{"compound": "Ca3Ni7B2", "space_group": "R-3m", "method": "r²SCAN", "magnetization M [μB/atom]": 0.00}
{"compound": "Hf3O3N2", "space_group": "No. 63", "method": "r²SCAN", "bulk modulus K [GPa]": 194}
{"compound": "MnPt5", "space_group": "No. 65", "method": "r²SCAN", "D_calc [g/cc]": 18.89, "energy relative to the most stable decomposition products [meV/atom]": -4, "atomization energy per atom [eV atom⁻¹]": 5.63, "total density of states (TDOS) at EF [per eV per atom]": 0.77}
{"compound": "Ag2ZnSiS4", "space_group": "I-42m", "method": "an optimally tuned hybrid (PBE-based, with a spin-orbit correction)", "calculated energy difference ΔEg between the smallest direct and fundamental band gaps using the optimally tuned (OT) hybrid [eV]": 0.12}
{"compound": "Ti5Al2Sn", "space_group": "No. 69", "system": "(010) facet", "method": "r²SCAN", "E_surf [J/m2]": 1.79}
{"compound": "orthorhombic CaZrO3", "space_group": "Pnma", "method": "HSE", "calculated smallest direct band-gap energy Eg,dir [eV]": 5.64}
{"compound": "Sc2ZrN3", "space_group": "No. 10", "method": "r2SCAN+rVV10", "bulk modulus K [GPa]": 237}
{"compound": "Fe2P-type Pt2Ge", "space_group": "P-62m", "method": "r2SCAN+rVV10", "magnetization M [μB/atom]": 0.00}